DFT results

## PdSi (Pnma), free-standing 0.45 nm diameter [100] nanowire, 6 atoms per repeat, as Pd3Si3, 300 K, current along the wire
RPBE on rescaled r²SCAN geometries results
remark: not checked against measurements; partly reconstructed from the ideal cut; gapped, so only thermal carriers conduct and the value is very unsure
ballistic conductance: 0.0038 G₀
ballistic conductance per unit cross-sectional area: 0.0018 ×10¹⁵ S/m²
Sharvin conductance per unit area relative to the bulk value: 0.0031
CRTA conductivity divided by the bulk value at identical τ: 0.0008

## ditungsten nitride (#141), isolated [110] nanowire with a diameter of 0.48 nm, made, 9 atoms per repeat, as W6N3, 300 K, current along the wire
RPBE on rescaled r²SCAN geometries results
remark: not checked against measurements; partly reconstructed from the ideal cut; functionals differ widely on its moments
ballistic conductance G with a rigid -0.2 eV shift of the Fermi level: 1.75 G₀
ballistic conductance G with a rigid -0.1 eV shift of the Fermi level: 1.09 G₀
ballistic conductance G with a rigid +0.1 eV shift of the Fermi level: 0.944 G₀
ballistic conductance G with a rigid +0.2 eV shift of the Fermi level: 0.641 G₀